First-principles data

Compound & Space group & Theory & Remark & Energy of mixing ΔE_mix (reference states: WS₃ and MoS₃, both in space group P4/ncc) [meV atom⁻¹] \\
\hline
WMo₃S₁₂ & P4 & r2SCAN+D3(BJ) & doubtful: the cell and its end members may not have kept one structure & -0.116 \\
WMoS₆ & P4cc & HSE06+D3 & doubtful: the cell and its end members may not have kept one structure & -2.659 \\